DFT results

Within PET-OMAD-S (machine-learned potential), RbTlHgS2 (P2/c) is found to have an elastic Debye temperature of 91.92 K.
Within LDA, PbMgSnHgTe4 (P2/m) is found to have a volume of 28.8 Å³/atom.
Within PBEsol, BaLaIn4 (P6/mmm) is found to have an energy of formation of -0.50 eV/atom.
WTiSiN (Pmm2) was studied in PBEsol, where its bulk modulus equals 235 GPa.
BaCu (Cmcm) was studied in WC, where its density of states within about 0.2 eV of the Fermi level equals 0.680 states/eV per atom and its mean Fermi velocity equals 4.182 10⁵ m/s.
Mg3BeSe4 (P-43m) was studied in SOGGA, where its longitudinal speed of sound in a polycrystal equals 4.788 km/s, its transverse speed of sound in a polycrystal equals 2.338 km/s and its elastic Debye temperature equals 273.2 K.
Within PBEsol, LaYGaAl (Amm2) is found to have a lowest optical phonon at the zone centre (negative if imaginary) of 97.34 cm⁻¹, an electron-phonon coupling constant λ of 0.421 and an electrons' mean free path at 300 K of 3.216 nm.
Pt8Sn (I4/mmm) was studied in HSE03, where its density of states within about 0.2 eV of the Fermi level equals 0.816 states/eV per atom.